{"formula": "ZrTi2MoN2", "sg": "P2/m", "case": "neutral H in an interstitial position (H_i), 24-atom supercell", "xc": "LDA", "DOS near EF (about ±0.4 eV) [states/eV per atom]": 0.477}